Calculated properties

1. the reaction Al(CH3CH(CH2)CH3)3* + CuCl* → Al(CH3CH(CH2)CH3)3Cl* + Cu* on Al/Cu-terminated η2-CuAl(001) (axes b < c < a): harmonic transition-state theory on rev-vdW-DF2 (remark: this method missed its lab check on barriers; a pose with a barely broken bond is lower; only an estimate, as no saddle converged) 200 °C forward rate constant per site at unit coverages, log10(k/s⁻¹) -5.1, 300 °C forward rate constant per site at unit coverages, log10(k/s⁻¹) -2.1, 400 °C forward rate constant per site at unit coverages, log10(k/s⁻¹) 0.0
2. amorphous In-Ga oxide (In:Ga = 3:1), O atom (of those within 4 Å) whose 1s level changes most at an O vacancy (charge 0): r²SCAN with a full core hole (remark: such values missed their lab check; a learned potential made the glass; some sites may ionize in a larger cell; some sites aren't minima in HSE06; some sites include a lasting rearrangement of the glass) arithmetic mean of the oxygen K-edge onsets of 28 sites (defined at 0.25 Mb, 1 eV spectral broadening, energy axis calibrated with the measured ZnO peak) 531.40 eV, O K-edge XANES onset energy (minimum across 28 sites, 0.25 Mb cross-section criterion, 1 eV broadening, energy scale aligned with the measured ZnO peak) 529.87 eV, photon energy at which the O K-edge absorption cross-section rises to 0.25 Mb (highest of 28 sites, 1 eV broadening, calibrated on the experimental ZnO peak) 532.19 eV, site-to-site variation in the oxygen K-edge onset (1σ, 28 sites) 0.48 eV, ⟨E_onset⟩ of O K-edge XAS over the 10 sites bound to 2 In and 1 Ga (σ = 0.25 Mb, 1 eV smearing, energy scale set by the measured ZnO peak) 531.46 eV, ⟨E_onset⟩ of O K-edge XAS over the 3 sites bound to 2 In and 2 Ga (σ = 0.25 Mb, 1 eV smearing, energy scale set by the measured ZnO peak) 531.65 eV
3. the reaction Ir(C2H4)2(acac)* → Ir(C2H4)2* + acac* on Ir(211) precovered with 7.7 O per nm², 1.82 nm² cell, acac: acetylacetonate: harmonic transition-state theory on optB88-vdW//rev-vdW-DF2 (remark: the same calculation in rev-vdW-DF2 missed its lab check on clean surfaces' barriers; the barrier may be too high, as the path starts above the reactants' lowest state; only an estimate, as no saddle converged; may be too fast, as any rise to the separated fragments isn't counted) log10 of the rate constant of the forward reaction in s⁻¹ at 200 °C -6.5, log10 of the rate constant of the forward reaction in s⁻¹ at 300 °C -3.1, log10 of the rate constant of the forward reaction in s⁻¹ at 400 °C -0.8, common logarithm of the reaction probability per surface collision from the gas phase at 300 °C, layer blocking not included -1.5
4. amorphous In-Ga-Zn oxide (In:Ga:Zn = 2:1:3), Zn atom (bonded to 4 O; 2.53 Å from the defect) at interstitial H (charge +1; as a hydroxyl; nearest metals In at 2.4 Å, Zn at 2.4 Å, Zn at 2.5 Å, Zn at 2.6 Å and Zn at 2.7 Å): r²SCAN (remark: such values missed their lab check; a learned potential made the glass) ⁶⁷Zn quadrupole coupling C_Q (eQV_zz/h) -10.7 MHz, quadrupolar asymmetry 0.18
5. the transition state of the gas-phase protolysis BBr3 + CH3CH(CH3)OH → BBr2OCH(CH3)2 + HBr, singlet path: ωB97X-D3(BJ) magnitude of the imaginary wavenumber 949 cm⁻¹, net charge of the first reactant fragment from Hirshfeld population analysis -0.24 e
6. uncovered (111) face of copper, surface Cu atom (bonded to 9 Cu, and to Si of the adsorbate; level with the adsorbate-free surface's top heavy atom; one of 2 alike) beside the adsorbed product of the step SiH2Cl* → SiH2* + Cl* (earlier: SiH2Cl2 dissociates at its bond to Cl), surface coverage 1.14 nm⁻²: PBEsol ΔSCF on r²SCAN+rVV10 geometries (remark: its lab check passed, but had no case like this; the product may have lower forms) Cu 2p3/2 core-level binding energy relative to EF (calibrated against one experimental peak) 932.99 eV, ΔEB(Cu 2p3/2) relative to the substrate line 0.18 eV
7. 4H-SiC(0001), with one H on each top Si atom, reaction Si-H* + WF6 → Si-WF5* + HF (ligand exchange on a hydrogen-ended surface), 0.98 nm² cell: r²SCAN+rVV10 (remark: on the hexagonally stacked one of this polytype's two terraces) length of the new tungsten–silicon bond in the reaction product 2.80 Å
8. clean AlN(10-10) surface, surface N atom (bonded to 3 Al, and to Ta of the adsorbate; 0.1 Å above the adsorbate-free surface's top heavy atom) beside reacted TaCl5 (split into Cl4Ta (on Al and N) and Cl (on Al)), surface coverage 1.08 nm⁻²: PBEsol ΔSCF on r²SCAN+rVV10 geometries (remark: its lab check passed, but had no case like this; other products may be lower) N 1s binding energy (referenced to the vacuum level of the adsorbate-free surface, calibrated to one measured line) 401.82 eV, ΔEB(N 1s) relative to the substrate line 0.46 eV
9. amorphous HfSiO4, reaction Si-O + NH3 → Si-NH2 + H-O of one molecule with one Si-O bond, at one 1.59 Å bond picked for a low transition state, with the attacked Si bonded to 4 O, and the leaving O to 1 Si and 1 Hf at an angle of 117° to the bond: r²SCAN+rVV10 (remark: a learned potential made the glass; other bonds change too; the attacked bond doesn't fully break) ZPE correction to the barrier measured from the separated reactants (free gas and empty glass) 0.06 eV, ZPE correction to the reaction energy (from the gas-phase molecule and pristine glass) 0.11 eV
10. Ta4N5 (I4/m), one O atom captured by the Ta monovacancy, O environment: 3 Ta + 1 N, off-lattice host N: r²SCAN energy quantum of the softest of the three localised oxygen vibrations with the host held fixed 37 meV, energy quantum of the second-highest of the three localised oxygen vibrations with the host held fixed 59 meV, ħω_max of the three O modes (fixed host) 68 meV
11. bare (0001)-oriented β-Si3N4 surface, C atom (bonded to 3 C and Ru) of intact adsorbed Ru(EtCp)2, surface coverage 0.67 nm⁻²: r²SCAN on r²SCAN+rVV10 geometries (remark: the surface is metastable, as it has a lower form; partly dissociated, with a bond stretched by over 18%) C Bader charge (ground state) -0.04 e
12. amorphous In-Ga-Zn oxide (In:Ga:Zn = 1:3:2), Ga atom (neighbours O at 1.84, 1.85, 1.86 and 1.92 Å; nearest metal Zn at 2.82 Å; 4.86 Å from the defect) at an O vacancy with one H 3.6 Å away (charge 0; as H on metal; the missing O was bonded to 1 Ga and 3 Zn; the metals nearest to the vacant site are Zn at 1.4 Å, Ga at 1.8 Å, Ga at 3.2 Å, Zn at 3.4 Å and Ga at 3.6 Å): LAK on r²SCAN geometries (remark: not checked against measurements; a learned potential made the glass; the isotropic part lacks core polarization; this form is never the stable one in HSE06) ⁶⁹Ga Fermi-contact hyperfine constant 70.9 MHz, ⁶⁹Ga principal hyperfine coupling (smallest in magnitude) 67.8 MHz, principal value of A(⁶⁹Ga) with the second-largest magnitude 67.9 MHz, largest-magnitude principal value of the ⁶⁹Ga hyperfine tensor 77.0 MHz
13. amorphous In-Zn-O with In:Zn = 1:2, In atom (bonded to 5 O at 2.03 to 2.28 Å), pristine structure from quench run 4: r²SCAN (remark: such values missed their lab check, which had only other elements; a learned potential made the glass) ¹¹⁵In NMR quadrupolar coupling parameter C_Q 124 MHz, quadrupolar asymmetry 0.68
14. the reaction 13/6 [Al(N(CH3)2)3]2(g) + ZrCl4(g) → ZrAl3(s) + 4/3 AlCl3(g) + 13 CH3NCH2(g) + 13/2 H2(g): optB88-vdW//rev-vdW-DF2 (remark: this method missed its lab check, putting depositions too far uphill) reaction energy from total electronic energies 23.41 eV, ΔrG at 200 °C, pi = 1 bar for every gas 7.81 eV, ΔrG at 300 °C, pi = 1 bar for every gas 5.08 eV, ΔrG at 400 °C, pi = 1 bar for every gas 2.33 eV
15. chlorinated rutile TiO2(110), with 2.6 terminal Cl and 2.6 bridging Cl per nm², O atom (bonded to H and C; donating an H bond to O) of intact adsorbed HCOOH, surface coverage 0.87 nm⁻²: PBEsol ΔSCF on r²SCAN+rVV10 geometries (remark: not checked against measurements) ΔEB(O 1s) referenced to gas-phase HCOOH (O bonded to H and C) -1.07 eV
16. amorphous In-Ga-O with In:Ga = 1:5, Ga atom (bonded to 4 O; 2.99 Å from the defect) at an O vacancy holding one H (charge +1; as H on metal; the missing O was bonded to 4 Ga; nearest metals Ga at 1.9 Å, Ga at 2.1 Å, Ga at 2.5 Å, Ga at 2.7 Å and Ga at 3.0 Å): HSE06 on r²SCAN geometries (remark: such values missed their lab check; a learned potential made the glass; the structure isn't a minimum in HSE06; includes a lasting rearrangement of the glass) ⁷¹Ga QCC (C_Q) 20.0 MHz
17. In2O3 (amorphous), In atom (bonded to 6 O; 3.94 Å from the defect) at an O vacancy (charge 0; the missing O was bonded to 3 In; nearest metals In at 1.8 Å, In at 2.0 Å, In at 2.6 Å, In at 3.5 Å and In at 3.8 Å): LAK on r²SCAN geometries (remark: such values missed their lab check, which had only other elements; a learned potential made the glass; the structure isn't a minimum in HSE06) ¹¹⁵In NMR quadrupolar coupling parameter C_Q 167 MHz
18. SiH3Cl adsorbed on Si-terminated IrSi(011) (axes b < a < c) precovered with 7.6 Si per nm², 1.57 nm² of surface per periodic cell: rev-vdW-DF2 q_Bader(ads) -0.04 e, adsorbate-induced work function change -0.06 eV, highest harmonic wavenumber of the adsorbate 2195 cm⁻¹
19. otherwise clean GaAs(110), reaction CH3* + H* → CH4(g) (recombinative desorption) at two bonded surface atoms (In-CH3 and As-H), 1.35 nm² cell: transition-state theory on ωB97M-V//r²SCAN+rVV10 (remark: r2SCAN+rVV10 missed its lab check on barriers; a higher saddle may lie on the way) log10 of the rate constant in s⁻¹ at 400 °C -0.6, log10 of the rate constant in s⁻¹ at 550 °C 1.9, log10 of the rate constant in s⁻¹ at 700 °C 3.6
20. uncovered (110) face of tungsten, band of the C-H stretch of CH bonded to two C and Ru (5 modes per cell) at the reacting site after the step RuCp2 → Ru(C5H5)* + C5H5*, cell covering 1.1 square nanometres: rev-vdW-DF2 (remark: not checked against measurements; the product may have lower forms) IR intensity per cell with the field normal to the surface 1.8 km/mol
21. SiH(GeH3)(OH)–GeH3 + H2O (aqueous Si–Ge cleavage assisted by NH3, SiGe cluster model), 3 extra explicit H2O, [etchant] = 1 M, associative pathway: ωB97M-V/C-PCM//B3LYP-D4 (remark: this method missed its lab check; ωB97M-V's barriers for Ge and SiGe are far above those from measured etch rates) Gibbs free energy barrier at 25 °C (largest rise from the reactants or any preceding minimum) 47.9 kJ mol⁻¹, log10 of the Eyring rate constant per bond (s⁻¹) at 25 °C and 1 M etchant 4.4
22. amorphous 2:3:1 indium-gallium-zinc oxide, O atom (bonded to 1 In, 2 Ga and 1 Zn; 2.60 Å from the defect) at interstitial H (charge -1; as H on metal; nearest metals In at 1.9 Å, In at 1.9 Å, In at 2.8 Å, Ga at 3.0 Å and Ga at 3.1 Å): LAK on r²SCAN geometries (remark: such values missed their lab check; a learned potential made the glass; usually not the lowest form at this charge; includes a lasting rearrangement of the glass) ¹⁷O quadrupole coupling constant (C_Q) -2.07 MHz
23. reaction AlH(N(CH3)2)2* → Al(N(CH3)2)2* + H* on Al-terminated NiAl(100): RPBE//rev-vdW-DF2 (remark: this method puts whole depositions too far uphill) reaction energy at infinite separation of the adsorbed species -0.02 eV
24. reaction Hf(MeCp)2(NH2)* → Hf(MeCp)2* + NH2* on Hf/N-terminated HfN(100): RPBE//rev-vdW-DF2 energy barrier for the surface reaction from the adsorbed initial state 0.84 eV